According to r²SCAN, Mn2Pd5Au in Pbam has a main component Vzz of the EFG tensor at Mn of -0.23 ×10²¹ V/m², an EFG asymmetry (Mn) of 0.02, an absolute value of eQV_zz/h at the manganese nucleus of 1.80 MHz and a Mn NQR frequency ν_NQR (highest line) of 0.539 MHz.
According to r²SCAN, TaFe3Ni12 in P4/mmm has a modulus of the Fe atomic spin moment with SO coupling of 3.25 Bohr magnetons.
At the r²SCAN level, Ti6Os7Al16 in Fm-3m shows a Bader volume averaged over Ti sites of 12.5 Å³, a Bader volume averaged over Os sites of 37.0 Å³ and a Bader volume averaged over Al sites of 6.9 Å³.
According to r²SCAN, RuIrGa2 in P4/mmm has a ruthenium 4d occupation number per atom of 7.5, a Ru 4d-band center vs. EF (occupied states) of -2.06 eV, an iridium 5d occupation number per atom of 8.1, an Ir 5d-band center vs. EF (occupied states) of -3.00 eV, a gallium 4s occupation number per atom of 0.9 and a Ga 4s-band center vs. EF (occupied states) of -7.87 eV.
According to r²SCAN, KBaScF6 in P-31c has a potassium 3p occupation number per atom of 6.0, an occupied K 3p band center relative to the valence band maximum of -9.08 eV, a barium 5p occupation number per atom of 5.9, an occupied Ba 5p band center relative to the valence band maximum of -8.35 eV, a scandium 3d occupation number per atom of 1.0 and an occupied Sc 3d band center relative to the valence band maximum of -1.56 eV.
At the HSE06 level, Ba2MnSi2O7 in C2/c shows a computed E_gap of 4.6 eV.
According to r²SCAN, NaLi2TlF6 in R3 has a ΔEf of -2.7 eV atom⁻¹.
According to HSE06, Sr2PtRuO6 in C2/m has a computed minimum direct band gap of 1.40 eV.
At the r²SCAN level, CaRu2Ga3 in Cmcm shows a resistivity × MFP, worst axis of 30.9 ×10⁻¹⁶ Ω m².
According to r²SCAN, Mn2Pd8Te in C2/m has an average volume per atom of 16 Å³ per atom.
At the r2SCAN+U shifted to the HSE06 gap level, BaMnVF7 in C2/c shows a long-wavelength index of refraction of 1.58, an optical permittivity ε_opt of 2.49, a n at 589 nm of 1.60, a static electronic birefringence of 0.039, a birefringence Δn at 589 nm of 0.043 and an Abbe number Vd of 47.
According to r2SCAN+U+rVV10, RbMgMnBr5 in C2/c has a closest Mn–Br contact distance of 2.50 Å, a closest Mg–Br contact distance of 2.57 Å and a closest Rb–Br contact distance of 3.33 Å.
According to r2SCAN+rVV10, Ag2CdCl4 in I-42m has a me* of 0.37 m_0.
At the r²SCAN level, MgHfZn2 in P4/mmm shows a Bader volume averaged over Mg sites of 6.3 Å³, a Bader volume averaged over Hf sites of 16.8 Å³ and a Bader volume averaged over Zn sites of 23.2 Å³.
According to r2SCAN+U, O3-LiFeO2 has an average iron spin moment with its induced spin polarisation included of 5 Bohr magnetons.
According to r2SCAN+U+rVV10, Ag3WBr2Cl6 in C2/m has a Js of 0.039 T and a spin polarization at the Fermi level of 100 %.